compound; space group; system; functional; remark; result
Ru2Nb2C3; C2/m, monoclinic; (010) in-plane biaxial strain of +1%; PET-OMat-S (machine-learned potential); -; "energy difference ΔE with respect to the unstrained lattice 2.240 meV per atom; mean in-plane stress σ_∥ (positive = tensile) 2.994 GPa"
C2H4S2; Pna21, orthorhombic; under +1.5% shear between [010] and [100]; r2SCAN+D4; doubtful: the cell may not be fully relaxed; energy difference ΔE with respect to the unstrained lattice 0.015 meV per atom
BaCaPb; Pnma, orthorhombic; (100) in-plane biaxial strain of -1.5%; SevenNet-l3i5+D3(BJ) (machine-learned potential); -; "energy difference ΔE with respect to the unstrained lattice 2.251 meV per atom; mean in-plane stress σ_∥ (positive = tensile) -0.648 GPa"
In5GaAs2Sb4; Cm, monoclinic; under biaxial strain of +1% in the (010) plane, other dimensions fixed; GGA-PBEsol; -; "energy difference ΔE with respect to the unstrained lattice 2.098 meV per atom; mean in-plane stress σ_∥ (positive = tensile) 1.080 GPa"
Sr2CuO3; Immm, orthorhombic; (100) in-plane biaxial strain of -1.5%; SevenNet-0 (machine-learned potential); -; "energy difference ΔE with respect to the unstrained lattice 5.069 meV per atom; mean in-plane stress σ_∥ (positive = tensile) -3.717 GPa"
gamma′-TiCo3; -; ε = +2.4% along [111], all other strain components zero; CHGNet 0.3.0 (machine-learned potential); -; "energy difference ΔE with respect to the unstrained lattice 3.917 meV per atom; σ (uniaxial, tension positive) 5.030 GPa"
SnTe2; Pa-3; -3% biaxial strain in the (111) plane; HSE; -; "energy difference ΔE with respect to the unstrained lattice 3.829 meV per atom; mean in-plane stress σ_∥ (positive = tensile) -0.545 GPa"
Hg2Zn2S3Te; R3m, rhombohedral; (11-20) in-plane biaxial strain of -1%; GGA-PBEsol; -; "energy difference ΔE with respect to the unstrained lattice 1.321 meV per atom; mean in-plane stress σ_∥ (positive = tensile) -0.886 GPa"
C3H3N7O3; P-1; +0.8% biaxial strain in the (100) plane; PET-MAD-S 1.6+D3(BJ) (machine-learned potential); -; "energy difference ΔE with respect to the unstrained lattice 0.113 meV per atom; mean in-plane stress σ_∥ (positive = tensile) 0.198 GPa"
Cd3STe2; Imm2, orthorhombic; (001) in-plane biaxial strain of -2%; SOGGA; -; "energy difference ΔE with respect to the unstrained lattice 3.571 meV per atom; mean in-plane stress σ_∥ (positive = tensile) -0.884 GPa"
BC8 Si; -; +1.5% axial strain in the [110] direction; LDA; -; "energy difference ΔE with respect to the unstrained lattice 1.996 meV per atom; σ (uniaxial, tension positive) 2.400 GPa"
BaIrSiO6; P312, trigonal; under +4.5% shear between [0001] and [11-20]; PET-OMat-S (machine-learned potential); -; "energy difference ΔE with respect to the unstrained lattice 2.681 meV per atom; stress in shear 1.318 GPa"